YTh2H6 (I4/mmm) by DFT-r2SCAN → theoretical density 7.92 g/cm³, energy above the lowest-energy combination of other phases 3 meV atom⁻¹, atomization energy per atom 3.98 eV/atom, density of states at the Fermi level 0.19 per eV per atom
Sc4KSbS4 (P6_3/mmc) by DFT-r2SCAN → incompressibility 70 GPa
Zr3B4P (P-6m2), spin-orbit: if heavy by phonons alone in r²SCAN, at 300 K → resistivity due to phonon scattering at 300 K, calculated with the r2SCAN functional and any correction for spin-orbit interaction 15.23 μΩ-cm, electron MFP at 300 K (r²SCAN, incl. SOC correction if any) 12.6 nm
Al3CdSb4 (I-42m) by r²SCAN, from the Fermi surface → mean free-carrier plasma frequency ωpl 2.99 eV
Nd3CaTe4 (Cmmm) by DFT-r2SCAN → width of the transparency window above the lowest plasmon 0.00 eV, hyperbolic bandwidth 0.00 eV, C*ab 18, CIELAB lightness 39, CIELAB a* 10, CIE b* -15
Hf2B2C (P63/mmc), (10-14) surface by DFT-r2SCAN → surface energy γ 3.01 J m⁻²
InIr2Sb (P-6m2) by DFT-r2SCAN → E_f -0.18 eV/atom
LiC6 (P6_3/mmc) by DFT-r2SCAN → incompressibility 160 GPa
Ra2TiSnO6 (Fm-3m), start: HSE06, carriers: holes by G₀W₀@HSE06, with spin-orbit coupling where it matters, averaged at 300 K, over all directions → avg. mh* at the G0W0 level 1.35 m_e
Zn4BeS5 (I-4m2) by HSE06, of the electrons alone, at long wavelengths → refractive index anisotropy (Δn) 0.012, refractive index 2.259
(1 0 1)-oriented SnCu2Li surface (Pmmn) by DFT-r2SCAN → surface energy γ 0.85 J m⁻²
(01-18)-oriented Nb2Ti2C3N surface (R-3m) by DFT-r2SCAN → surface energy γ 1.58 J m⁻²
MgCu2GeTe4 (I-42m) by Boltzmann equation in r²SCAN+rVV10 → relative coherence contribution to the lattice thermal conductivity at 300 K (BTE, r2SCAN) 1.23 %, max-to-min anisotropy ratio of the phonon thermal conductivity at 300 K from r²SCAN BTE calculations 1.28, smallest principal value of the lattice thermal conductivity tensor at 300 K from the Boltzmann transport equation with r²SCAN 5.22 W/m·K, mean ratio of phonon line width to phonon frequency at 300 K (DFT-BTE, r2SCAN) 1.33 %, average κL at 300 K (BTE, r2SCAN) 6.19 W/m·K
PtLi2Sb (F-43m) by phonons alone in r²SCAN, at 300 K → r2SCAN electron mean free path at 300 K 7.4 nm
Sn2In8O15 (C2/c) by DFT-r2SCAN → atomic volume 13.0 A^3/atom
Pt6Co7 (R-3m) by DFT-r2SCAN → total magnetic moment per atom 1.24 μB per atom